A15 vanadium-gallium [Pm-3n, no. 223] by r2SCAN => V 3d orbital occupancy per atom 3.9, centre of gravity of the occupied V 3d states with respect to the Fermi energy -1.51 eV, Ga 4s orbital occupancy per atom 1.2, centre of gravity of the occupied Ga 4s states with respect to the Fermi energy -7.27 eV, Ga 4p orbital occupancy per atom 2.8, centre of gravity of the occupied Ga 4p states with respect to the Fermi energy -2.85 eV
C₄H₁₂Br₄CuN₂ [C2/c, no. 15] by r2SCAN+rVV10 => C 2p orbital occupancy per atom 2.8, centre of gravity of the occupied C 2p states with respect to the top of the valence band -5.90 eV, Br 4p orbital occupancy per atom 5.6, centre of gravity of the occupied Br 4p states with respect to the top of the valence band -1.43 eV